Calculated properties

## shorted capacitor of polar (Pca21) Hf0.5Zr0.5O2 (001) on Ti-ended TiN(111) and under Mo(110), 8 cation planes thick, ordered alloy, rock-salt TiN and bcc Mo strained to fit the film, abrupt single-domain model, polarization counted from cubic fluorite, at the top electrode
LDA on r2SCAN+rVV10 geometries results
remark: the same calculation in r2SCAN+rVV10 missed its lab check; includes any change in the interface's bonding
change in the interfacial barrier EC − EF on ferroelectric switching (P away from minus toward the electrode): -0.14 eV

## hexagonal gallium mononitride, substitutional Rh impurity at the Ga site, charge +1, spin 1/2, about C1 symmetry, nucleus: Ga with 4 N at 1.93 to 1.99 Å, 3.24 Å from the atom with the most spin
DD-PBE0 on HSE06 geometries results
⁶⁹Ga nuclear quadrupole coupling eQV_zz/h: 14.1 MHz
Voronoi spin population of the atom: 0.005 electrons

## protonolysis reaction SnCl2(g) + HI(g) → SnClI(g) + HCl(g)
transition-state theory with Eckart tunneling on r2SCAN-D4//ωB97X-D3(BJ) results
remark: the same calculation in ωB97M-V missed its lab check on rates; overstated, as the saddle lies below the reactants
log10 of the high-pressure-limit rate constant (cm³ molecule⁻¹ s⁻¹) at 100 °C: -9.8
log10 of the high-pressure-limit rate constant (cm³ molecule⁻¹ s⁻¹) at 200 °C: -10.3
log10 of the high-pressure-limit rate constant (cm³ molecule⁻¹ s⁻¹) at 300 °C: -10.7
log10 of the high-pressure-limit rate constant (cm³ molecule⁻¹ s⁻¹) at 400 °C: -11.0

## F-terminated m-ZrO2(-111) (18.0 F nm⁻²), reaction ZrH3* + F* + SiH4(g) → ZrH4* + SiH3F(g) at a top Zr atom (originally bonded to 6 F; already out on the surface, 6.4 Å from its lattice site), restructured surface, 1.33 nm² supercell
r2SCAN+rVV10 results
remark: not checked against measurements; includes a rearrangement of the surface; the surface has many rebuilt forms, and lower ones may exist; the surface is metastable, as it has a lower form
reaction energy of ligand uptake: 0.98 eV

## amorphous oxide of In and Ga in the atomic ratio 1:5, Ga atom (bonded to 5 O at 1.86 to 2.10 Å), quenched, defect-free, sample ID 5
LAK on r2SCAN geometries results
remark: such values missed their lab check; a learned potential made the glass
NQCC C_Q for Ga-71: -13.1 MHz

## HCOOH adsorbed on Mo(110) precovered with 1.8 CH2CHCHCH2 per nm², 1.12 nm² cell
r2SCAN+rVV10//rev-vdW-DF2 results
remark: the same calculation in rev-vdW-DF2 missed its lab check on clean surfaces; the layer has a lower arrangement that the search missed
surface binding energy of the adsorbate, Eb (negative if bound): -1.86 eV
change in E_ads with respect to the pristine surface (positive = less strongly bound): 0.07 eV

## monoclinic hafnium dioxide, complex formed by a substitutional Lu impurity at the Hf site and a vacancy on the O sublattice, charge 0, spin 1/2, on the O site with 3 Hf at a mean 2.08 Å, about C1 symmetry, nucleus: O with 3 Hf at 2.04 to 2.17 Å, 3.73 Å from the atom with the most spin
PBEsol on HSE06 geometries results
isotropic ¹⁷O hyperfine constant A_iso: -8.24 MHz
axial component of the ¹⁷O hyperfine tensor, (A∥ − A_iso)/2: -1.36 MHz
¹⁷O CQ: 0.94 MHz
Voronoi spin population of the atom: 0.036 electrons

## Si3N4/GaN stack with interfaces on the polar GaN faces, Si atom (bonded to 1 O at 1.64 Å and 3 N at 1.75 to 1.80 Å; bonded to the added O; 1.0 Å into the amorphous Si3N4 from the interface at the N face (000-1) of GaN) at a Si dangling bond (backed by three N) with added OH (charge 0; 1.4 Å into the amorphous Si3N4 from the interface at the N face (000-1) of GaN) in a stack
r2SCAN ΔSCF on HSE06 geometries results
remark: atoms' shifts narrowly missed their lab check; one small model of the interface; the frozen core made Si's shifts 12% too large in test molecules
core-level shift (CLS) of Si 2p from its mean binding energy inside the pristine (defect-free) amorphous Si3N4: 0.26 eV

## a-Y2Si2O7, one Kr atom, at one cell's bottleneck, in a ring of 4 Y, 3 Si and 7 O atoms, centred 0.24 Å from the nearest atom of the undisturbed glass, closest contact Kr to O 2.57 Å
transition-state theory on r2SCAN+rVV10 results
remark: not checked against measurements; a learned potential made the glass; bonds of the glass change; a lower path may be missing; uncertain by an order of magnitude or more; a real film may be far more permeable
log₁₀ gas permeability in mol·m/(m²·s·Pa), that cell, dilute limit, 25 °C: -91.0
log₁₀ gas permeability in mol·m/(m²·s·Pa), that cell, dilute limit, 200 °C: -62.7
log₁₀ gas permeability in mol·m/(m²·s·Pa), that cell, dilute limit, 400 °C: -48.4
log₁₀ gas permeability in mol·m/(m²·s·Pa), that cell, dilute limit, 900 °C: -33.8

## amorphous Ga-Zn oxide (Ga:Zn = 2:1), O atom (neighbours Ga at 1.89 Å (which has 4 O), Ga at 1.90 Å (4 O), Ga at 2.00 Å (5 O)), defect-free, quenched sample 7, 1 eV broadening, energy scale calibrated to ZnO's measured peak
LAK with a full core hole on r2SCAN geometries results
remark: not checked against measurements; a learned potential made the glass
oxygen K-edge photoabsorption cross section at peak 1 of 3: 1.17 Mb
O K-edge XAS peak cross-section (peak 2 of 3): 1.34 Mb
O K-edge absorption cross section at the 3rd of 3 peaks: 0.60 Mb

## bare β-Mo2N(001), recoil ejection of Mo from the surface, outward normal impulse on the molybdenum atom, bound to the surface via 2 nitrogen neighbors and recessed 0.43 Å from the highest atom, recoil energy 7.835 eV, one trajectory in a 1.44 nm² cell at 0 K
r2SCAN molecular dynamics results
ΔE_pot(t = 162.01 fs): 6.70 eV
ΔE_pot(t = 206.92 fs): 6.92 eV

## nickel monosilicide (Pnma), random substitution of silicon by sulfur, c = 12.0/100 per lattice site, or 24% relative to Si sites only
PBEsol results
electronic density of states at the Fermi energy, N(EF): 0.42 states/(eV atom)

## stack of 5 MoSe2 monolayers in AbA BcB CaC BcB AbA order, stacking listed bottom to top, anions in uppercase
r2SCAN+rVV10 results
remark: not checked against measurements
binding energy per interface between layers: 21.74 meV Å⁻²

## free-standing (001) slab of polar orthorhombic (Pca21) ZrO2 with 6 cation layers, P ∥ c, 1×2 lateral cell, 2 OH⁻ on the positive end and 2 H⁺ on the negative end, 1 Zr replaced by Al and 1 O replaced by F per 53 Å² cell, dopants in cation layer 1 counted from the negative face
r2SCAN+rVV10 results
remark: not checked against measurements
mean CN_eff(Al): 4.7
avg. bond length (Al): 1.871 Å
average Bader charge of Al: 2.50 e
average number of cations coordinated to F: 1
avg. bond length (F): 1.950 Å
average Bader charge of F: -0.73 e

## non-crystalline In–Ga–Zn oxide with [In]:[Ga]:[Zn] = 2:3:1, In atom (bonded to 5 O; 3.81 Å from the defect) at interstitial H (charge +1; as a hydroxyl; nearest metals Ga at 2.3 Å, Zn at 2.5 Å, In at 2.6 Å, Ga at 3.0 Å and In at 3.2 Å)
HSE06 on r2SCAN geometries results
remark: such values missed their lab check, which had only other elements; a learned potential made the glass
nuclear quadrupole interaction constant C_Q(¹¹⁵In): 314 MHz

## hydroxylated (001) surface of anatase TiO2 with 4.7 terminal OH groups per nm², F atom (bonded to Cl, and to Ti of the surface) of intact adsorbed ClF3, adsorbate coverage of 0.78 per nm²
r2SCAN ΔSCF on r2SCAN+rVV10 geometries results
remark: not checked against measurements; the real surface's full reconstruction is left out; partly dissociated, with a bond stretched by over 18%
initial-state contribution to the F 1s core-level shift relative to F bonded to Cl in gaseous ClF3, a mean over 3 such atoms: 1.10 eV

## a-InGaZnO4 obtained at a quenching rate of 3 K ps⁻¹, O atom (neighbours Ga at 1.86 Å (which has 5 O), In at 2.10 Å (5 O), In at 2.10 Å (5 O); 2.57 Å from the defect) at an O vacancy (charge 0; the missing O was bonded to 3 In and 1 Zn; nearest metals In at 1.4 Å, In at 2.0 Å, In at 2.7 Å, Zn at 2.7 Å and Ga at 3.1 Å)
r2SCAN with a full core hole results
remark: such values missed their lab check; a learned potential made the glass; it may ionize in a larger cell
O K-edge absorption onset shift relative to the same atom without the defect: -0.32 eV
O K-edge absorption centroid shift relative to the same atom without the defect: -0.09 eV

## first transition state in the aqueous oxidation of the Si-H bond of Si(SiH3)2(OH)-H (a cluster model of silicon) by H2SO5, 3 further explicit waters, etchant at 1 mol/L, its parts already together, multistep oxidation; at this point: Si-O forms and 2 H transfers
ωB97M-V/SMD//B3LYP-D4 results
Wiberg bond index of the Si–H bond to the leaving group: 0.95
IAO net charge q(Si) of the central atom: 0.64 e
leaving H atom charge (IAO): -0.12 e

## gas-phase formation of MoO2BrCl and BBr2Cl from MoO2Cl2 and BBr3 via ligand exchange
ωB97M-V//ωB97X-D3(BJ) results
remark: not checked against measurements
TS enthalpy at 298 K relative to separated reactants (singlet pathway, step 2 of 2): 19.0 kJ mol⁻¹

## non-crystalline In–Ga–Zn oxide with [In]:[Ga]:[Zn] = 1:1:2, Zn atom (bonded to 4 O at 1.89 to 2.00 Å), quenched, defect-free, sample ID 8
r2SCAN with semicore states results
remark: such values missed their lab check; a learned potential made the glass
⁶⁷Zn NMR quadrupolar coupling parameter C_Q: -19.1 MHz

## zirconium oxide (P4_2/nmc), tetragonal polymorph, stretched along [110] under uniaxial stress
r2SCAN results
remark: past the first instability in r2SCAN
volume change at 50% tensile strain: 54.9 %
volume change at 52.5% tensile strain: 57.2 %
volume change at 55% tensile strain: 55.5 %

## bixbyite indium sesquioxide, Ni interstitial, BTE-RTA, T = 300 K, q = +4, n_def = 1e20 cm⁻³, carrier-phonon scattering not included
r2SCAN + T-matrix and Boltzmann transport results
remark: this method missed its lab check on dopants that give free carriers; the defect's scattering is probably a little low
frequency below which phonons contribute 50% of κL: 1.2 THz
phonon mean free path ℓ at which the normalised accumulated κ is 50%: 160 nm

## protonolysis reaction SiBr2I2(g) + HI(g) → SiBrI3(g) + HBr(g)
transition-state theory with Eckart tunneling on ωB97M-V//ωB97X-D3(BJ) results
remark: this method missed its lab check on rates
common logarithm of the limiting high-pressure reaction probability per collision at 100 °C: -29.1
common logarithm of the limiting high-pressure reaction probability per collision at 200 °C: -23.8
common logarithm of the limiting high-pressure reaction probability per collision at 300 °C: -20.3
common logarithm of the limiting high-pressure reaction probability per collision at 400 °C: -17.9

## aqueous Ge-O scission with the HF/H3O⁺ pair as the etchant (GeH(SiH3)2-OH cluster for SiGe), 3 extra explicit H2O, [preassociated etchant] = 1 M, associative mechanism
ωB97M-V/SMD//B3LYP-D4 results
remark: this method missed its lab check; the change with temperature is unreliable; rough, as its top isn't a saddle
ΔG‡(80 °C, largest rise from reactants or any earlier minimum): 19.7 kJ mol⁻¹
log10 of the pseudo-first-order Eyring rate constant per bond in s⁻¹ at 80 °C and 1 mol/L preassociated etchant: 9.9